[r²SCAN+rVV10] clean Ir(111), surface Ir atom (bonded to 9 Ir, and to O of the adsorbate; level with the adsorbate-free surface's top heavy atom) beside intact adsorbed H2O2, areal coverage of 0.98 per square nanometer (remark: at best metastable, as a reacted form is lower): shortest bond length Ir-Ir = 2.69 Å, longest bond length Ir-Ir = 2.74 Å, bond length Ir-O (to the adsorbate) = 2.22 Å